Calculated properties

crystal; space group; case; theory; result
Mg4S2I3Br; Cm; -; PBEsol+D3; formation enthalpy -1.69 eV/atom
SrGaTaO5; C2/c, #15; -; HSE06; "a 6.963 Å; cell parameter along the b axis 9.243 Å; c-axis lattice parameter 7.507 Å; density 6.319 g/cm³; ⟨dNN⟩ 1.952 Å; angle β between the conventional lattice vectors a and c 114.5 deg"
GaAlAsSb; P3m1, #156; cell parameters taken from GaAlPSb; GGA-PBEsol; bulk modulus B 74 GPa
PtAu4Cu3; Pmmm, #47; -; PET-OMat-S (machine-learned potential); formation enthalpy -0.05 eV/atom
MnAgIn2Te4; I-42m; +3% biaxial strain in the (001) plane, other dimensions held; r²SCAN; magnetic moment 0.53 μB per atom
Zn4SSe3; Amm2, #38; -0.5% [010] uniaxial strain; AM05; harmonic average of the effective mass of holes over crystal directions 0.272 m0
MnRu8Pt2Pd; Amm2, #38; cell parameters taken from MnFe8Pt2Pd; r²SCAN; magnetic moment 0.21 μB per atom
SrCd6ZnAg3; Amm2, #38; -; HSE06; calculated bandgap 0.00 eV